Simulation summary

AgPd$_{2}$Ba$_{8}$ (#12) was studied in r²SCAN, where its plasma frequency equals 1.78 eV, its rms Fermi velocity equals 3.08 ×10⁵ m/s, its resistivity times mean free path equals 50.4 ×10⁻¹⁶ Ω m², its lowest plasma frequency equals 1.74 eV, its highest plasma frequency equals 1.84 eV and its resistivity times mean free path along best axis equals 47.3 ×10⁻¹⁶ Ω m².
Within r²SCAN, GeV$_{4}$Se$_{4}$S$_{4}$ (#216) is found to have a plasma frequency of 1.77 eV, a rms Fermi velocity of 2.61 ×10⁵ m/s, a resistivity times mean free path of 55.0 ×10⁻¹⁶ Ω m² and a spin polarisation of current of -47 %.